Compound  Symmetry  Case  Functional  Remark  Result
baddeleyite (ZrO2)  -  substitutional Zn impurity at the Zr site, charge -1, spin 1/2, about C1 symmetry, nucleus: O with 3 Zr at 2.15 to 2.24 Å and 1 Zn at 2.34 Å, 2.61 Å from the atom with the most spin  r2SCAN on HSE06 geometries  this charge is never the stable one; in a test radical the isotropic part was over 25% off the all-electron value  isotropic part of the ¹⁷O hyperfine tensor -9.13 MHz; anisotropic part b of the ¹⁷O hyperfine interaction (A∥ = a_iso + 2b) -7.98 MHz
m-HfO2  -  complex formed by a substitutional Mg impurity at the Hf site and a substitutional Nb impurity at the Hf site, charge 0, spin 1/2, about C1 symmetry, nucleus: O with 3 Hf at 2.03 to 2.16 Å, 2.88 Å from the atom with the most spin  DD-PBE0 on HSE06 geometries  this charge is never the stable one  isotropic part of the ¹⁷O hyperfine tensor -4.42 MHz; anisotropic part b of the ¹⁷O hyperfine interaction (A∥ = a_iso + 2b) -5.24 MHz; ¹⁷O quadrupole coupling constant -0.95 MHz; spin-up minus spin-down electron count in the atom's Voronoi cell 0.029 electrons
antiferrodistortive SrTiO3  -  substitutional Os impurity at the Ti site, charge +1, spin 3/2, about C1 symmetry, nucleus: O with 1 Os at 1.95 Å, 1 Ti at 1.98 Å and 2 Sr at 2.70 Å, 1.95 Å from the atom with the most spin, mean of 2 alike  PBEsol on HSE06 geometries  some of the distortion may be the host's own  isotropic part of the ¹⁷O hyperfine tensor 0.12 MHz; anisotropic part b of the ¹⁷O hyperfine interaction (A∥ = a_iso + 2b) 2.99 MHz; ¹⁷O quadrupole coupling constant -3.30 MHz; spin-up minus spin-down electron count in the atom's Voronoi cell 0.133 electrons
β-Ga2O3  -  complex formed by a substitutional Ca impurity at the Ga site and a substitutional Fe impurity at the Ga site, charge -1, spin 5/2, on the Ga site with 6 O at a mean 2.00 Å and the Ga site with 6 O at a mean 2.00 Å, about C1 symmetry, nucleus: O with 2 Ga at 1.82 to 1.92 Å and 1 Fe at 1.98 Å, 1.98 Å from the atom with the most spin  PBEsol on HSE06 geometries  -  isotropic part of the ¹⁷O hyperfine tensor -13.8 MHz; anisotropic part b of the ¹⁷O hyperfine interaction (A∥ = a_iso + 2b) -2.28 MHz; spin-up minus spin-down electron count in the atom's Voronoi cell 0.155 electrons
tetragonal GeO2  -  substitutional Cu impurity at the Ge site, charge 0, spin 3/2, about Cs symmetry, nucleus: O with 2 Ge at 1.85 Å and 1 Cu at 1.95 Å, 1.95 Å from the atom with the most spin, mean of 2 alike  HSE06 hybrid DFT  -  isotropic part of the ¹⁷O hyperfine tensor -28.3 MHz; anisotropic part b of the ¹⁷O hyperfine interaction (A∥ = a_iso + 2b) -7.15 MHz; ¹⁷O quadrupole coupling constant 8.33 MHz; asymmetry of the EFG tensor 0.00; spin-up minus spin-down electron count in the atom's Voronoi cell 0.133 electrons; spin-up minus spin-down s occupation in the atom's PAW sphere 0.011 electrons
A-type La2O3  -  substitutional Ge impurity at the La site, charge 0, spin 1/2, about C3v symmetry, nucleus: O with 5 La at 2.39 to 2.84 Å, 3.39 Å from the atom with the most spin, mean of 3 alike  r2SCAN on HSE06 geometries  this charge is never the stable one; in a test radical the isotropic part was over 25% off the all-electron value  isotropic part of the ¹⁷O hyperfine tensor -5.45 MHz; anisotropic part b of the ¹⁷O hyperfine interaction (A∥ = a_iso + 2b) -1.34 MHz
α-Al2O3  R-3c  Os on Al's site, charge -2, spin 1/2, about C1 symmetry, nucleus: O with 3 Al at 1.74 to 1.89 Å and 1 Os at 2.39 Å, 2.39 Å from the atom with the most spin  PBEsol on HSE06 geometries  this charge is never the stable one  isotropic part of the ¹⁷O hyperfine tensor -152 MHz; anisotropic part b of the ¹⁷O hyperfine interaction (A∥ = a_iso + 2b) -20.0 MHz; ¹⁷O quadrupole coupling constant 1.55 MHz; spin-up minus spin-down electron count in the atom's Voronoi cell 0.144 electrons
anatase TiO2  No. 141  complex formed by a substitutional Al impurity at the Ti site and a substitutional F impurity at the O site, charge +1, spin 1/2, about C1 symmetry, nucleus: O with 3 Ti at 1.91 to 2.00 Å, 2.71 Å from the atom with the most spin  HSE06 hybrid DFT  a lower, rearranged state exists  isotropic part of the ¹⁷O hyperfine tensor -9.02 MHz; anisotropic part b of the ¹⁷O hyperfine interaction (A∥ = a_iso + 2b) -6.89 MHz; ¹⁷O quadrupole coupling constant -1.18 MHz; asymmetry of the EFG tensor 0.81; spin-up minus spin-down electron count in the atom's Voronoi cell 0.039 electrons; spin-up minus spin-down s occupation in the atom's PAW sphere 0.001 electrons
HfZrO4  Pc  C on O's site next to Y on Zr's site, polar orthorhombic phase, Hf and Zr in alternate (001) planes, charge 0, spin 1/2, on the O site with 2 Hf and 1 Zr at a mean 2.11 Å, about C1 symmetry, nucleus: O with 1 Zr at 2.00 Å, 1 Hf at 2.05 Å and 1 Y at 2.28 Å, 2.81 Å from the atom with the most spin  HSE06 hybrid DFT  this charge is never the stable one  isotropic part of the ¹⁷O hyperfine tensor -6.62 MHz; anisotropic part b of the ¹⁷O hyperfine interaction (A∥ = a_iso + 2b) -2.53 MHz; ¹⁷O quadrupole coupling constant -1.19 MHz; asymmetry of the EFG tensor 0.87; spin-up minus spin-down electron count in the atom's Voronoi cell 0.019 electrons; spin-up minus spin-down s occupation in the atom's PAW sphere 0.001 electrons
B4 ZnO  -  complex formed by a substitutional Ag impurity at the Zn site and a substitutional N impurity at the O site, charge +3, spin 1/2, about Cs symmetry, nucleus: O with 4 Zn at 1.98 to 2.01 Å, 4.82 Å from the atom with the most spin  HSE06 hybrid DFT  -  isotropic part of the ¹⁷O hyperfine tensor 6.71 MHz; anisotropic part b of the ¹⁷O hyperfine interaction (A∥ = a_iso + 2b) 2.40 MHz; ¹⁷O quadrupole coupling constant 0.99 MHz; asymmetry of the EFG tensor 0.33; spin-up minus spin-down electron count in the atom's Voronoi cell -0.015 electrons; spin-up minus spin-down s occupation in the atom's PAW sphere -0.001 electrons
rock-salt MgO  -  complex formed by a substitutional F impurity at the O site and a Mg monovacancy, charge +2, spin 3/2, about C2v symmetry, nucleus: O with 6 Mg at 2.04 to 2.14 Å, 2.95 Å from the atom with the most spin, mean of 2 alike  PBEsol on HSE06 geometries  HSE06, which gave the structure, may spread the hole too far  isotropic part of the ¹⁷O hyperfine tensor -0.36 MHz; anisotropic part b of the ¹⁷O hyperfine interaction (A∥ = a_iso + 2b) -2.23 MHz; ¹⁷O quadrupole coupling constant -0.68 MHz; spin-up minus spin-down electron count in the atom's Voronoi cell 0.043 electrons
HfSiO4  I41/amd  N on O's site next to Y on Hf's site, charge 0, spin 1, about Cs symmetry, nucleus: O with 1 Si at 1.62 Å, 1 Hf at 2.18 Å and 1 Y at 2.25 Å, 2.67 Å from the atom with the most spin  r2SCAN on HSE06 geometries  in a test radical the isotropic part was over 25% off the all-electron value  isotropic part of the ¹⁷O hyperfine tensor -4.88 MHz; anisotropic part b of the ¹⁷O hyperfine interaction (A∥ = a_iso + 2b) -1.70 MHz